First-principles data

ωB97M-V/SMD//B3LYP-D4 run on aqueous silicon oxynitride etch step in which water breaks the Si-N bond of the model cluster Si(OSiH3)2(OH)-NHSiH3 with the help of H3PO4, extra explicit waters: 3, etchant: 1 M, mechanism: associative (remark: this method missed its lab check; in ωB97M-V/SMD it lies below a neighboring minimum, so is no barrier from that side) finished: relative Gibbs energy of TS2 (hydrogen transfer, 25 °C, separated reactants as zero) = 35.9 kJ/mol, free energy at 25 °C of the third activated complex (cleavage of the Si-N bond) with the separated reactants taken as zero = 29.3 kJ/mol
LC-ωPBE-D3(BJ)/SMD//B3LYP-D4 run on cleavage of the Si-N bond in Si(NHSiH3)3-NH2 (a Si3N4 model cluster) by aqueous F⁻, extra explicit waters: 3, etchant: 1 M, mechanism: associative (remark: this method missed its lab check; in ωB97M-V/SMD it lies below a neighboring minimum, so is no barrier from that side) finished: relative Gibbs energy of TS2 (hydrogen transfer, 25 °C, separated reactants as zero) = 46.2 kJ/mol
ωB97M-V/SMD//B3LYP-D4 run on the aqueous cleavage of the Si-N bond of Si(OSiH3)2(OH)-NHSiH3 (a cluster model of silicon oxynitride) by HF, 3 further explicit waters, etchant at 1 mol/L, associative path (remark: this method missed its lab check; in ωB97M-V/SMD it lies below a neighboring minimum, so is no barrier from that side) finished: relative Gibbs energy of TS2 (hydrogen transfer, 25 °C, separated reactants as zero) = 45.8 kJ/mol
PBE0-D3(BJ)/SMD//B3LYP-D4 run on the aqueous cleavage of the Si-Ge bond of SiH(OH)2-GeH3 (a cluster model of SiGe) by OH⁻, 3 further explicit waters, etchant at 1 mol/L, associative path (remark: this method missed its lab check; in ωB97M-V/SMD it lies below a neighboring minimum, so is no barrier from that side) finished: ΔG(isolated reactants → transition state 2) for cleavage of the Si–Ge bond at 25 °C = 10.3 kJ/mol